First-principles data

We ran PET-OMat-S (machine-learned potential) on Hg2 S1 Te1 (space group P3m1, no. 156) and found that its atomic volume is 31.9 Å³ per atom.

We ran rev-vdW-DF2 on HfI4 (space group P2/c) and found that its lowest optical phonon frequency at Γ (imaginary shown as negative) is 25.76 1/cm.

We ran DFT-PBE on α-Zr (-0.5% uniaxial strain along [0001]) and found that its average lateral strain is 0.166 %.

We ran DFT-HSE06 on Li2TaNbS6 (lithium tantalum niobium sulfide) (space group Pmc21, no. 26) and found that its calculated band-gap energy is 1.44 eV.

When Ta3S2 (tantalum sulfide) (space group Aem2, no. 39) (-3% biaxial strain in the (100) plane) is calculated with CHGNet 0.3.0 (machine-learned potential), the strain energy per atom is 9.298 meV per atom and the half-trace of the in-plane stress tensor (compression negative) is -2.790 GPa.

We ran EAM (force field) on the Zr-Pd compound ZrPd5 (space group F-43m, no. 216) and found that its bulk elastic modulus is 185 GPa.

When the Nb-W-Mo compound NbWMo (space group Fmm2, no. 42) (+2.4% biaxial strain in the (001) plane) is calculated with DFT-PBEsol, the largest Nb–ligand distance in the first coordination shell is 2.825 angstrom and the strain component in the direction normal to (001) is -2.168 %.

When WMo3S8 (space group Imm2) (-3% uniaxial strain along [001]) is calculated with r2SCAN+D3(BJ), the calculated minimum direct energy gap is 1.665 eV.

When HfZrCrN3 (space group I4mm) is calculated with MACE-MPA-0 (machine-learned potential), the atomic volume is 11.1 Å³ per atom.

When B2 RuAl (space group Pm-3m) (-1% biaxial strain in the (111) plane) is calculated with rev-vdW-DF2, the DOS within ~0.2 eV of E_F is 0.786 states/eV per atom, the Fermi velocity averaged over the Fermi surface is 5.598 10⁵ m/s, the strain energy per atom is 3.462 meV per atom and the half-trace of the in-plane stress tensor (compression negative) is -4.238 GPa.

We ran DFT-PBEsol on Pb2ZrSnS6 (lead zirconium tin sulfide) (space group Cm, no. 8) and found that its electron effective mass is 0.80 m₀.

When S3 Se1 W1 Zr1 (space group P3m1, no. 156) (+2.4% biaxial strain in the (0001) plane) is calculated with r2SCAN+D3(BJ), the strain component in the direction normal to (0001) is -0.862 %.